Q: What does DFT (PBEsol) give for hafnon (HfSiO4)?
A: The hole effective mass (harmonic mean over directions) is 2.336 m0.

Task: estimate the r2SCAN meta-GGA result for a substitutional Co impurity at the Ni site in Ta3Ni (#223) (1/8 substitution).
Answer: a 5.062 Å, mean dopant-site bond length (CN = 12) 2.820 Å and volume change per atom -0.121 %

Q: What does r²SCAN+D3(BJ)-ATM give for Pd2P (#225)?
A: The formation energy from the elements is -0.45 eV per atom.

Task: estimate the r²SCAN+rVV10 result for a substitutional Si impurity at the As site (4-fold site) in YCuAs2 (#12) (1/16 substitution) (remark: doubtful: the cells may differ in a second way, such as a distortion that only some of them made, so their differences needn't come from the stated change).
Answer: D(E) averaged from about 0.4 eV below to about 0.4 eV above EF 0.216 states/eV per atom

Q: What does HSE06 hybrid DFT give for the (10-10) surface of Ti2Al (P-62m) (8.7 Å film)?
A: The theoretical band gap is 0.00 eV.

Task: estimate the DFT-LDA result for a substitutional Te impurity at the As site in In3AlN3As (#6) (1/4 substitution).
Answer: D(E) averaged from about 0.4 eV below to about 0.4 eV above EF 0.174 states/eV per atom

Task: estimate the optPBE-vdW result for a substitutional In impurity at the Ga site in V4GaC2 (#63) (1/6 substitution) (remark: doubtful: it includes the strain energy of another functional's geometry).
Answer: ΔE_sub 1.57 eV

Task: estimate the rVV10 result for Sr2ZnO2I2 (#139).
Answer: me* 0.31 m0

Task: estimate the r²SCAN+D3(BJ) result for a neutral Sn-on-S antisite (site 1 of 2) in ordered SnS0.5Se1.5 (#156) (36 atoms/cell).
Answer: average outward displacement of the defect's nearest neighbors 0.150 Å and largest atomic shift in the host crystal 0.596 Å

Task: estimate the SevenNet-l3i5 (machine-learned potential) result for a substitutional B impurity at the C site in TiNb4C4 (#87) (1/16 substitution).
Answer: ΔE_sub 0.35 eV

Q: What does DFT-LDA give for the (010) surface of SrNiF4 (Cmc21) (7.2 Å film) (remark: not the ground state)?
A: The ionization potential is 5.40 eV.

Task: estimate the DFT (PBEsol) result for InAu3Sn (Pmmn).
Answer: lowest optical-branch frequency at the BZ center (negative for an imaginary mode) 32.31 cm^-1

Q: What does r²SCAN+SOC give for the (100) surface of LaPtAuAl2 (P4/nmm) (6.6 Å film)?
A: The WF is 3.81 eV.

Q: What does DFT (PBEsol) give for the (11-20) surface of ScS (P63/mmc) (7.2 Å film)?
A: The WF is 3.13 eV.

Q: What does HSE06 hybrid DFT give for a neutral interstitial O atom in Ca4Pd2N (#139) (35-site supercell, all Δμ = 0 relative to the elemental phases) (remark: doubtful: it includes the strain energy of another functional's geometry)?
A: The E_f is -3.59 eV.

Q: What does DFT-LDA give for ordered GaP0.4As0.4Sb0.2(100) surface (#5) (8.9 Å thick film)?
A: The theoretical band gap is 0.73 eV.